First-principles data

| crystal | symmetry | theory | remark | formation energy [eV per atom] | experiment |
|---|---|---|---|---|---|
| monoclinic NiCo3Se2S6 | C2/m | hybrid DFT (HSE06) | doubtful: it includes the strain energy of another functional's geometry | -0.3 | - |
| rhombohedral In2Zn2O5 | R3m | r²SCAN+D3(BJ)-ATM | - | -1.7 | - |
| tetragonal InAg5Sr | I-4m2 | vdW-DF-C09 | doubtful: it includes the strain energy of another functional's geometry | -0.2 | - |
| monoclinic TiZr5C6 | C2/m | hybrid DFT (HSE06) | doubtful: it includes the strain energy of another functional's geometry | -1.0 | - |
| monoclinic ordered ScZrSe2.5S0.5 | Pm | SCAN | doubtful: it includes the strain energy of another functional's geometry | -1.7 | - |
| Mn4Ir3PtSn4 | P-43m | optB88-vdW | not the ground state; doubtful: it includes the strain energy of another functional's geometry | -0.1 | - |
| monoclinic NiHf2Ge2 | C2/m | DFT (LDA) | doubtful: it includes the strain energy of another functional's geometry | -0.8 | - |
| tetragonal PtIr4V5 | P4/mmm | optB88-vdW | doubtful: it includes the strain energy of another functional's geometry | -0.5 | - |
| monoclinic Ti2TeSe6 | C2/m | r²SCAN+D3(BJ)+SOC | doubtful: it includes the strain energy of another functional's geometry | -0.8 | - |
| Li3Au8 | C2/m | DFT (r2SCAN) | - | -0.4 | - |
| Ba6IrPtAu2 | R3 | DFT (PBEsol) | - | -0.4 | - |
| La8Sb5S3 | R-3m | MS1 | - | -1.6 | - |
| orthorhombic Bi4S3OTe2 | C222 | DFT (PBEsol) | - | -0.3 | - |
| NiAs-type AlP | P63/mmc | r²SCAN+D4 | doubtful: it includes the strain energy of another functional's geometry | -0.5 | AlP (sphalerite, F-43m): formation enthalpy = -166.6 kJ/mol |
| tetragonal SnPd5Te2 | I4/mmm | optB88-vdW | doubtful: it includes the strain energy of another functional's geometry | -0.3 | - |
| trigonal InSnRbCl6 | P312 | DFT (PBEsol) | - | -1.3 | - |
| orthorhombic CuSrO2 | - | DFT (PBEsol) | - | -1.8 | - |
| Sn5Si6Ge | P1 | DFT (r2SCAN) | doubtful: it includes the strain energy of another functional's geometry | 0.3 | - |
| tetragonal Au4Mn3 | I4/mmm | AM05 | not the ground state; doubtful: it includes the strain energy of another functional's geometry | 0.1 | - |
| tetragonal NiCsC2N2Br | I4/mmm | DFT (LDA) | doubtful: it includes the strain energy of another functional's geometry | -0.3 | - |
| Zr2TiVN4 | R3m | r²SCAN+D3(BJ)-ATM | - | -1.7 | - |
| tetragonal AgBa2SbO6 | I4/m | MACE-MPA-0 (machine-learned potential) | - | -1.8 | - |
| rhombohedral WNbTa2C4 | R3m | DFT (PBEsol) | - | -0.5 | - |
| Sc6N5 | C2/m | OFR2 | - | -2.0 | - |